| formula | symmetry | functional | formation energy [eV per atom] |
|---|---|---|---|
| CaHfAu8Sb4 | #12 | vdW-DF | -0.09 |